Calculated properties

PET-MAD-S 1.6 (machine-learned potential) predicts that orthorhombic CoVO4 (Cmmm, #65) ((100) biaxial strain, ε = +1%) has a strain energy of 3.556 meV/atom and an average in-plane normal stress (+ tensile, − compressive) of 6.003 GPa. r²SCAN gives rhombohedral Zr4C2PO (R-3m, #166) a DOS within ~0.2 eV of EF of 0.318 states/eV per atom. PET-OMat-S (machine-learned potential) gives tetragonal CrMnPt6 (P4/mmm, #123) an E_f of -0.3 eV per atom. HSE gives monoclinic ordered LiInTe1.5S0.5 (C2, #5) a computed band gap of 2.3 eV. HSE predicts that chalcopyrite ZnSiAs2 (I-42d) (-3.6% biaxial strain in the (110) plane) has a cell volume per atom of 21 Å^3/atom. SCAN0 gives hexagonal krypton (P63/mmc, #194) a computed minimum direct band gap of 9.785 eV. Experimentally, Kr (solid, Fm-3m) has a band gap of 11.62 eV (4.2 K, exciton absorption series limit). r²SCAN gives monoclinic MgSnAs2 (Cm, #8) a DOS within ~0.2 eV of EF of 0.065 states/eV per atom. SOGGA predicts that tetragonal Nb3Au2 (I4/mmm, #139) has a DOS within ~0.2 eV of EF of 0.677 states/eV per atom.